DFT results

| crystal | symmetry | functional | remark | ΔE_f [eV per atom] |
|---|---|---|---|---|
| Cu₇InO₄ | C2/m | PBE+D3(BJ) | doubtful: it includes the strain energy of another functional's geometry | -0.34 |